AlMe2Cl adsorbed on amorphous SiO2 with 4.1 OH per nm², associative (non-dissociative) adsorption at 0.69 nm⁻² by CCSD(T)-corrected RPA+rSE//r2SCAN+rVV10 (remark: not checked against measurements; one small patch, and a learned potential made the glass; counts from the monomer, though the vapour can be largely dimers; the surface is metastable, as it has a lower form) => ΔE$_{ads}$ (negative means binding) -1.45 eV